Simulation summary

monoclinic LaGaSe$_{2}$ [P2$_{1}$, no. 4]; PET-OMAD-S (machine-learned potential); enthalpy of formation: -1.32 eV atom⁻¹
monoclinic SrCaSn$_{3}$O$_{8}$ [Cm, no. 8]; mBEEF; enthalpy of formation: -2.36 eV atom⁻¹
In3AlN3As [Pm]; LDA (remark: doubtful: it includes the strain energy of another functional's geometry); enthalpy of formation: -0.26 eV atom⁻¹
tetragonal ZrScAg$_{8}$ [P4/m, no. 83]; rVV10; enthalpy of formation: -0.13 eV atom⁻¹
TaTi3Mo4 [Pmm2]; HSE06; enthalpy of formation: 0.06 eV atom⁻¹
rhombohedral Ti$_{2}$RhN [R$\bar{3}$m, no. 166]; PBEsol; enthalpy of formation: -1.28 eV atom⁻¹
cubic CaCo$_{3}$B [Pm$\bar{3}$m, no. 221]; HSE06 (remark: doubtful); enthalpy of formation: 0.01 eV atom⁻¹
tetragonal Y$_{4}$In$_{2}$O [I4/mmm, no. 139]; OFR2 (remark: doubtful: it includes the strain energy of another functional's geometry); enthalpy of formation: -1.24 eV atom⁻¹
Fe3SnAl2 [P4/mmm]; r2SCAN (remark: doubtful: it relaxed to a cell whose proportions differ from the given one's by over 8%); enthalpy of formation: 0.07 eV atom⁻¹
rhombohedral ordered In$_{0.4}$Ga$_{0.6}$As$_{0.8}$Sb$_{0.2}$ [R3m, no. 160]; LDA (remark: doubtful: it includes the strain energy of another functional's geometry); enthalpy of formation: -0.20 eV atom⁻¹
orthorhombic Y$_{2}$PtGe [Amm2, no. 38]; PET-OMat-S (machine-learned potential); enthalpy of formation: -1.10 eV atom⁻¹
hexagonal PtCo$_{2}$Cu$_{3}$ [P$\bar{6}$m2, no. 187]; HSE06; enthalpy of formation: -0.02 eV atom⁻¹
tetragonal La$_{4}$Sc [I4/m, no. 87]; HSE06 (remark: doubtful: it includes the strain energy of another functional's geometry); enthalpy of formation: 0.05 eV atom⁻¹
cubic RhPdZnGa [F$\bar{4}$3m, no. 216]; MACE-MPA-0 (machine-learned potential); enthalpy of formation: -0.61 eV atom⁻¹
monoclinic HgMn$_{3}$STe$_{3}$ [C2, no. 5]; PBEsol; enthalpy of formation: -0.07 eV atom⁻¹
monoclinic Pb$_{2}$Sb$_{2}$O$_{7}$ [C2/m, no. 12]; LDA; enthalpy of formation: -1.50 eV atom⁻¹